[RPBE] Ni3Si (Pm-3m), L1₂ structure, shear on (111) along [11-2], all other stresses relaxed (remark: the same calculation in r2SCAN missed its lab check; in r2SCAN an instability sets in before the peak): ideal shear strength (ISS) taken as the first peak in true stress = 7.33 GPa
[RPBE] FeAl (Pm-3m), fully relaxed (112)[-1-11] shear deformation (remark: the same calculation in r2SCAN missed its lab check; in r2SCAN an instability sets in before the peak): ideal shear strength (ISS) taken as the first peak in true stress = 11.4 GPa
[PBEsol] CuPd (Pm-3m), fully relaxed (110)[1-11] shear deformation (remark: the same calculation in r2SCAN missed its lab check; so low a stress is rough, and there may be a later peak; in r2SCAN an instability sets in before the peak): ideal shear strength (ISS) taken as the first peak in true stress = 1.29 GPa
[r²SCAN] Ge (Fd-3m), ordered alloy with oxygen at a site fraction x = 1/16 on the germanium sublattice, neutral orthorhombic Imm2 Ge15O under [11-2] shear loading on (111), otherwise stress-free (remark: not checked against measurements; the cell distorts with no load, and only one orientation of that was followed; earlier instabilities weren't tested): ideal shear strength (ISS) taken as the first peak in true stress = 4.56 GPa, engineering shear strain γ at the ideal shear strength = 24.5 %, relative change in theoretical shear strength compared with the undoped material = -26.3 %
[PBEsol] GaSb (F-43m), sheared along [11-2] on the (111) plane with hydrostatic pressure held at 4 GPa, remaining stresses relaxed, stress and strain referenced to the hydrostatically compressed crystal (remark: not checked against measurements): ideal shear strength (ISS) taken as the first peak in true stress = 2.73 GPa, engineering shear strain γ at the ideal shear strength = 21 %
[RPBE] TiO2 (I41/amd), anatase, shearing (001) planes in the [010] direction, other stresses allowed to relax (remark: the same calculation in r2SCAN missed its lab check; in r2SCAN an instability sets in before the peak): ideal shear strength (ISS) taken as the first peak in true stress = 5.02 GPa
[RPBE] Al3Sc (Pm-3m), L1₂ structure, shear on (001) along [110], all other stresses relaxed (remark: the same calculation in r2SCAN missed its lab check; in r2SCAN an instability sets in before the peak): ideal shear strength (ISS) taken as the first peak in true stress = 10.6 GPa
[RPBE] Si2N2O (Cmc21), sinoite, axes with c < b < a, shearing (001) in [010], with the rest of the stress tensor relaxed (remark: the same calculation in r2SCAN missed its lab check): ideal shear strength (ISS) taken as the first peak in true stress = 21.4 GPa
[RPBE] KTaO3 (Pm-3m), cubic perovskite-type, shear loading on the (001)[110] system, other σ_ij = 0 (remark: the same calculation in r2SCAN missed its lab check; in r2SCAN an instability sets in before the peak): ideal shear strength (ISS) taken as the first peak in true stress = 33.9 GPa
[PBEsol] ZnO (P63mc), wurtzite structure, under a constant hydrostatic pressure of 4 GPa, in shear on (0001) along [1-100], other stresses relaxed, stress and strain counted from the hydrostatic state (remark: not checked against measurements): ideal shear strength (ISS) taken as the first peak in true stress = 7.00 GPa, engineering shear strain γ at the ideal shear strength = 31.5 %
[RPBE] InP (F-43m), ordered alloy with boron at a site fraction x = 1/8 on the indium sublattice, In7BP8 (F-43m), uncharged cell, pure shear stress on (111) along [11-2], other stresses zero (remark: not checked against measurements; earlier instabilities weren't tested; the crystal gives way abruptly): ideal shear strength (ISS) taken as the first peak in true stress = 3.86 GPa, engineering shear strain γ at the ideal shear strength = 26.2 %
[PBEsol] SiC (F-43m), fully relaxed (001)[110] shear deformation (remark: the same calculation in r2SCAN missed its lab check): ideal shear strength (ISS) taken as the first peak in true stress = 49.4 GPa
[PBEsol] Hf (P63/mmc), fully relaxed (0001)[2-1-10] shear deformation (remark: the same calculation in r2SCAN missed its lab check): ideal shear strength (ISS) taken as the first peak in true stress = 5.60 GPa
[RPBE] IrAl3 (P63/mmc), Na3As-type structure, in shear on (11-20) along [1-100], other stresses relaxed (remark: the same calculation in r2SCAN missed its lab check; the crystal gives way abruptly): ideal shear strength (ISS) taken as the first peak in true stress = 5.49 GPa
[HSE06 on r²SCAN geometries] BAs (F-43m), fully relaxed (111)[1-10] shear deformation (remark: the same calculation in r2SCAN missed its lab check): τ_ideal (est. at r2SCAN γ_peak) = 24.2 GPa
[RPBE] TiB2 (P6/mmm), AlB2-type structure, in shear on (0001) along [2-1-10], other stresses relaxed (remark: the same calculation in r2SCAN missed its lab check): ideal shear strength (ISS) taken as the first peak in true stress = 42.8 GPa